DFT results

Calculations on tetragonal SnLa4Te3 (No. 139) with r2SCAN+rVV10 yield an electron occupation of the 5p subshell per tin atom of 3.0, a DOS-weighted average of E − E_F over occupied Sn 5p states of -1.54 eV, an electron occupation of the 5s subshell per tellurium atom of 1.6, a DOS-weighted average of E − E_F over occupied Te 5s states of -12.12 eV, an electron occupation of the 5p subshell per tellurium atom of 4.4 and a DOS-weighted average of E − E_F over occupied Te 5p states of -3.86 eV.
With r2SCAN, we obtain for monoclinic Ra2PoO5 (No. 15) an electron occupation of the 6p subshell per polonium atom of 1.3, a polonium 6p band centre (filled states only, valence band top at zero) of -4.01 eV, an electron occupation of the 2p subshell per oxygen atom of 5.1 and an oxygen 2p band centre (filled states only, valence band top at zero) of -1.43 eV.
Calculations on orthorhombic LaSr2Si4 (No. 71) with r2SCAN yield an electron occupation of the 5d subshell per lanthanum atom of 2.3, a DOS-weighted average of E − E_F over occupied La 5d states of -2.26 eV, an electron occupation of the 4f subshell per lanthanum atom of 0.2, a DOS-weighted average of E − E_F over occupied La 4f states of -1.37 eV, an electron occupation of the 3p subshell per silicon atom of 3.2 and a DOS-weighted average of E − E_F over occupied Si 3p states of -3.29 eV.
Calculations on tetragonal CuNi2Cr (No. 123) with r2SCAN yield an electron occupation of the 3d subshell per chromium atom of 5.1, a DOS-weighted average of E − E_F over occupied Cr 3d states of -2.27 eV, an electron occupation of the 3d subshell per nickel atom of 8.9, a DOS-weighted average of E − E_F over occupied Ni 3d states of -1.89 eV, an electron occupation of the 3d subshell per copper atom of 9.7 and a DOS-weighted average of E − E_F over occupied Cu 3d states of -2.92 eV.
With r2SCAN, we obtain for cubic SnHfFe2 (No. 225) an electron occupation of the 3d subshell per iron atom of 6.9, a DOS-weighted average of E − E_F over occupied Fe 3d states of -1.88 eV, an electron occupation of the 5d subshell per hafnium atom of 3.4, a DOS-weighted average of E − E_F over occupied Hf 5d states of -2.25 eV, an electron occupation of the 5s subshell per tin atom of 1.3 and a DOS-weighted average of E − E_F over occupied Sn 5s states of -8.64 eV.
Calculations on Mg3HgTe4 (P-43m) with r2SCAN+rVV10 yield an electron occupation of the 5d subshell per mercury atom of 10, a mercury 5d band centre (filled states only, valence band top at zero) of -6.25 eV, an electron occupation of the 5s subshell per tellurium atom of 1.9, a tellurium 5s band centre (filled states only, valence band top at zero) of -10.29 eV, an electron occupation of the 5p subshell per tellurium atom of 5.2 and a tellurium 5p band centre (filled states only, valence band top at zero) of -1.61 eV.
With r2SCAN, we obtain for NaSrRhH6 (F-43m) an electron occupation of the 4d subshell per rhodium atom of 8.4, a rhodium 4d band centre (filled states only, valence band top at zero) of -0.87 eV, an electron occupation of the 1s subshell per hydrogen atom of 1.3 and a hydrogen 1s band centre (filled states only, valence band top at zero) of -1.64 eV.
Calculations on monoclinic Pt6Pd3Mg (No. 11) with r2SCAN yield an electron occupation of the 4d subshell per palladium atom of 9.3, a DOS-weighted average of E − E_F over occupied Pd 4d states of -2.69 eV, an electron occupation of the 5d subshell per platinum atom of 9.0 and a DOS-weighted average of E − E_F over occupied Pt 5d states of -3.20 eV.
Calculations on ZrCoGa (P-62m) with r2SCAN yield an electron occupation of the 4p subshell per gallium atom of 2.4 and a DOS-weighted average of E − E_F over occupied Ga 4p states of -2.80 eV.
Calculations on LaPt2Ge2 (P21/c) with r2SCAN yield an electron occupation of the 5d subshell per lanthanum atom of 2.1, a DOS-weighted average of E − E_F over occupied La 5d states of -2.92 eV, an electron occupation of the 4f subshell per lanthanum atom of 0.2, a DOS-weighted average of E − E_F over occupied La 4f states of -2.23 eV, an electron occupation of the 5d subshell per platinum atom of 8.9 and a DOS-weighted average of E − E_F over occupied Pt 5d states of -3.90 eV.
With r2SCAN, we obtain for cubic Ga16Pt7Ti6 (No. 225) an electron occupation of the 3d subshell per titanium atom of 2.9, a DOS-weighted average of E − E_F over occupied Ti 3d states of -1.84 eV, an electron occupation of the 5d subshell per platinum atom of 8.9, a DOS-weighted average of E − E_F over occupied Pt 5d states of -4.68 eV, an electron occupation of the 4s subshell per gallium atom of 1.1 and a DOS-weighted average of E − E_F over occupied Ga 4s states of -7.68 eV.
With r2SCAN+rVV10, we obtain for Rb4EuBr6 (R-3c) an electron occupation of the 4p subshell per rubidium atom of 6.0, a rubidium 4p band centre (filled states only, valence band top at zero) of -12.72 eV, an electron occupation of the 5d subshell per europium atom of 1.3, an electron occupation of the 4f subshell per europium atom of 7.0, a europium 4f band centre (filled states only, valence band top at zero) of -0.04 eV and an electron occupation of the 4p subshell per bromine atom of 5.6.